Calculated properties

1. Al3N6Sc2Y (Cm): SCAN (remark: doubtful: it includes the strain energy of another functional's geometry) energy of mixing from YSc5N6 and YAl5N6 in the C2/m structure 104.0 meV/atom
2. AlN6Sc4Y (Cm): LDA (remark: doubtful: it includes the strain energy of another functional's geometry) energy of mixing from YSc5N6 and YAl5N6 in the C2/m structure 49.35 meV/atom